Calculated properties

[DFT (PBEsol)] PtSrBaBr (space group P21/m, no. 11): incompressibility = 33 GPa